[hybrid DFT (HSE06)] HfZrTa2Ge2 in I4mm (remark: without LO-TO splitting): highest phonon wavenumber at q = 0 (without LO–TO splitting) = 243 cm^-1
[PBEsol+D3(BJ)] InGaAl4N6 in P3m1 (remark: doubtful: it includes the strain energy of another functional's geometry): ΔHf = -1.2 eV atom⁻¹
[DFT (PBEsol)] NbNiPt2 in Pmmn: atomic volume = 14 Å^3/atom
[hybrid DFT (HSE06)] BaAg2Se2 in P-3m1, #164: density = 6.313 g/cc, nearest-neighbor distance averaged over all atoms = 2.865 angstrom, cell length a = 4.557 angstrom, lattice parameter c = 7.473 angstrom, mean bond length between the Ba site and its 6 nearest neighbours = 3.252 angstrom
[DFT (r2SCAN)] Zn2Al2O5 in Ima2, #46: electron effective mass = 0.33 m_0
[DFT (PBEsol)] Ti3WPd2 in Cmmm, #65, at 1.5 GPa: min. optical phonon freq. at Γ (imag. as negative) = 102.4 cm^-1
[PET-OMat-S (machine-learned potential)] Sb4GaP4As in Imm2: atomic volume = 28 Å^3/atom
[PET-MAD-S 1.6 (machine-learned potential)] Ga3AsSb2 in Imm2, #44: atomic volume = 27 Å^3/atom
[DFT (r2SCAN)] zincblende InP, uniaxially strained by +2.4% along [110], zero transverse strain: E(ε) − E(0) = 5.444 meV per atom, axial stress under uniaxial loading (tensile positive) = 2.767 GPa
[DFT (PBEsol)] Sc5SbAs4 in Immm, #71: electronic density of states near the Fermi level (within about 0.2 eV) = 0.165 states/eV per atom
[MACE-MPA-0 (machine-learned potential)] Ti6Zn2C in P-62m, #189: elastic stiffness coefficient c44 = 60.54 GPa, polycrystalline Poisson's ratio ν (Hill average) = 0.308, isotropic aggregate VP = 6.069 km/s, vt (polycrystal) = 3.196 km/s, elastic Debye temperature θD = 433.9 K
[DFT (PBEsol)] PtAsTe in Pmn2_1, #31: bulk elastic modulus = 118 GPa